{"compound": "ZB GaAs", "system": "B_Ga-Cu_Ga complex, charge -2, atom: As with 1 B at 2.14 Å, 1 Cu at 2.38 Å and 2 Ga at 2.45 to 2.46 Å, 2.1 Å from the defect", "method": "HSE06 ΔSCF on r²SCAN geometries", "remark": "such values missed their lab check; one k-point can split like atoms by about 0.3 eV", "As 3d core-electron binding energy shift (ΔCEBE) relative to the pristine lattice [eV]": -0.74}